First-principles data

free-standing defect-free H-phase WSe2 monolayer with one Ta adatom, at 4% biaxial tensile strain, adatom at its adsorption site, supercell with 81 sheet atoms by r2SCAN+rVV10 => HOMO energy relative to the vacuum level on the atom's side -4.45 eV, LUMO level, with the atom-side vacuum level as zero -4.22 eV